DFT results

| formula | case | method | remark | result |
|---|---|---|---|---|
| P vacancy near the Al2O3/InP(001) (In-terminated) interface | 2.0 Å into the InP from interface 1, the upper cation-terminated (001) face of InP against Al2O3 | TASK | one site in one model; one charge is only metastable; includes a wider rearrangement of the stack; the same calculation in HSE06 missed its lab check | transition level above valence band of InP (+3/+1) -0.28 eV; transition level above valence band of InP (+2/+1) -0.68 eV |
| DB_In (back bonds to 2 P + 1 O) near the HfO2/InP interface on the In-terminated (001) face of InP | 1.0 Å into the InP from interface 2, the lower cation-terminated (001) face of InP against HfO2 | r²SCAN | one site in one model; one charge is only metastable; the carrier is trapped on other atoms nearby; the same calculation in HSE06 failed its lab check on Si and SiC | transition level above valence band of InP (+1/0) 1.56 eV; transition level above valence band of InP (+1/-1) 1.54 eV; transition level above valence band of InP (0/-1) 1.53 eV |